Computed values

PtNiIr10 [I4/mmm, #139] by HSE12s => computed bandgap 0.00 eV
Al2PSb [Pmc2_1, #26], biaxial ε∥ = -0.5%, (001) plane by GGA-PBEsol => computed bandgap 0.76 eV
AlScN2 [P-4m2, #115], biaxial ε∥ = +2%, (110) plane by GLLB-SC => computed bandgap 4.43 eV
Hg3S2Se [C2/c] by HSE06 => computed bandgap 2.36 eV
MgO [F-43m] by evGW0@PBEsol => computed bandgap 6.34 eV; vs measured: MgO (Fm-3m): band gap = 7.6 eV
Cd2MgSeTe2 [Imm2, #44] by MVS => computed bandgap 2.38 eV
PbZnAs2 [I-42d, #122], lattice parameters set to ZnGeAs2 values by GGA-PBEsol => computed bandgap 0.00 eV
Ga2CaB2O7 [R32, #155] by DD-RSH-CAM => computed bandgap 8.48 eV
AlGa3N4 [R3m, #160] by optB86b-vdW => computed bandgap 2.19 eV; vs measured: Al0.25Ga0.75N (alloy): optical gap = 4.2 eV (film, nanostructure, 10 K, approximate absorption edge, waveguide layer in GaN quantum dot heterostructure, photoluminescence excitation)
Cd2Mg2SeTe3 [Fmm2, #42] by PBEsol+D3 => computed bandgap 1.25 eV
ZnMg3S3Te [R3m, #160] by HISS => computed bandgap 3.16 eV
ScMg6Ca [P-6m2, #187], lattice parameters set to CaMg6Y values by r²SCAN+SOC => computed bandgap 0.00 eV
Sn2AgTe3 [Immm, #71], ε_[010] = +2%, uniaxial by HSE06 => computed bandgap 0.00 eV
CuRb2Cs3Sb2 [R-3m, #166] by HISS => computed bandgap 1.82 eV
Ti2WMoS2Se6 [Pmm2] by HSE06+D3(BJ) => computed bandgap 0.00 eV
Zn2Ti6C [P4/mmm, #123] by HISS => computed bandgap 0.00 eV
B3NP2 [Imm2, #44], ε_[010] = +3%, uniaxial by PBEsol0 => computed bandgap 1.99 eV
CdI2-type SiS2, uniaxial strain ∥ [11-20]: +1%, transverse dimensions constant by rev-vdW-DF2 => computed bandgap 1.25 eV
Ga4PAs2Sb [Pmm2, #25], lattice parameters set to Al4PAs2Sb values by PBE0 => computed bandgap 1.61 eV
Al2CO [I-42d, #122] by DD-r²SCANH => computed bandgap 3.38 eV
Zn2SeTe [R3m, #160], biaxial ε∥ = +2%, (0001) plane by HSE06 => computed bandgap 1.51 eV; vs measured: unstrained ZnSe0.5Te0.5 (alloy, F-43m): band gap = 2.12 eV
In2Lu2S [R-3m, #166], lattice parameters set to Sc2In2S values by HISS => computed bandgap 0.00 eV
In2CuAg3 [Pm, #6], strained +2.25% in shear between [001] and [010] by HSE06 => computed bandgap 0.00 eV
InPd [R-3m, #166] by PBEsol+DMFT => computed bandgap 0.00 eV; vs measured: InPd (B2, Pm-3m): band gap = 0 eV (a metal, no gap)
antiperovskite Mn4N [Pm-3m], at 12 GPa by HSE06 => computed bandgap 0.00 eV
ScK2CsP2O8 [P-3m1, #164], ε_[11-20] = +1.2%, uniaxial by HSE06 => computed bandgap 6.09 eV
Ga2AgLiS4 [I-42m, #121] by HISS => computed bandgap 3.18 eV
AlAuZr [F-43m, #216], biaxial ε∥ = +1%, (001) plane by HSE06 => computed bandgap 0.79 eV
Pt7Co [I4/mmm, #139] by PBEsol+DMFT => computed bandgap 0.00 eV
Al3AgTi4 [I4/mmm, #139] by LDA => computed bandgap 0.00 eV
GaIn4As4Sb [R3m, #160] by HSE12 => computed bandgap 0.56 eV
Al7Ru [P4/mmm, #123] by LDA => computed bandgap 0.00 eV